Calculated properties

film of Hf3V on HfSiO4 / r²SCAN (remark: a learned potential made the glass) / vacuum work function of the separated metal slab: 3.483 eV / rigid work of separation: 3.292 J m⁻²